formula; symmetry; theory; reflectance at 589 nm [%]; refractive index at 589 nm; extinction coefficient at 589 nm; refractive index at 193 nm; extinction coefficient at 193 nm
hexagonal As2Mo; P63/mmc; GGA-PBEsol; 44.95; 4.181; 1.881; 1.324; 2.525